Simulation summary

According to PBEsol at r2SCAN's lattice, Si on Y's site next to a vacancy of O in cubic Y2O3 (space group Ia-3) (charge -1, C1 symmetry) has a mean Si–O distance (defect Si to 2 O neighbours) of 1.741 Å.